Computed values

## Zr3Si3N8 (space group C2), at 8 GPa
DFT-r2SCAN results
volume per atom: 11.4 Å3/atom